First-principles data

crystal	symmetry	case	method	remark	result
TiCuGeSi	P4/nmm	(100) surface, 7.2 Å film	HSE06	doubtful: it includes the strain energy of another functional's geometry	γ_surf 1.96 J/m²
monoclinic TlCuBiCl6	C2	(100) surface, film thickness 3.5 Å	HSE06	-	largest atomic spin magnetic moment 0.642 μ_B
Cd2OS	I-42d	(110) surface, 3.9 Å film	MS2	doubtful: it includes the strain energy of another functional's geometry	γ_surf 0.43 J/m²
orthorhombic Ba2HfOS3	Immm	(010) surface, film thickness 7.5 Å	PBEsol	-	calculated E_g 1.17 eV
MgScCu2	Fm-3m	Cd substituting for Mg, 1 in 8	HSE06	-	density of states N(E) averaged over approximately E_F ± 0.4 eV 0.530 states/eV per atom
cubic TaRu3	Pm-3m	-	HSE06	-	calculated E_g 0.00 eV
orthorhombic Rb2PdN2O4Cl2	Cmce	(001) surface, film thickness 11.6 Å	PBEsol	-	calculated minimum direct band gap 1.834 eV
tetragonal Ba2Au3Zn4Ge	P-4m2	neutral point defect Au_Zn (site 1 of 3), supercell size: 30 atoms, reference: pure elements	rev-vdW-DF2	doubtful: it includes the strain energy of another functional's geometry	E_f 0.00 eV
orthorhombic Sr2ZnPAs	Cmc21	(100) surface, film thickness 6.3 Å	HSE06	doubtful: it includes the strain energy of another functional's geometry	γ_surf 0.95 J/m²
tetragonal Sc2CoSi2	P4/mbm	(100) surface, film thickness 12.2 Å	MACE-MPA-0 (machine-learned potential)	-	γ_surf 1.64 J/m²
hexagonal Sc5Ge3	P63/mcm	point defect Ag_Sc (15-fold site), 1 out of 20	SCAN+rVV10	-	density of states N(E) averaged over approximately E_F ± 0.4 eV 0.598 states/eV per atom
tetragonal Rh8Cu	I4/mmm	(110) surface, film thickness 11.3 Å	HSEsol	-	WF 5.20 eV
monoclinic Cd5HgO6	C2/m	point defect Au_Cd (site 2 of 3), 1 out of 15	HSE06	doubtful: it includes the strain energy of another functional's geometry	ΔE_sub 3.37 eV
Al (aluminum)	-	(0001) thin film, thickness: approx. 14 Å	PBEsol	doubtful	density of states N(E) averaged over approximately E_F ± 0.2 eV 0.432 states/eV per atom
hexagonal YH3O3	-	(0001) surface, film thickness 8.7 Å	HSE12s	-	calculated E_g 5.65 eV
Be17Hf2	R-3m	neutral Hf vacancy, 38-atom cell	r²SCAN	-	density of states N(E) averaged over approximately E_F ± 0.4 eV 0.168 states/eV per atom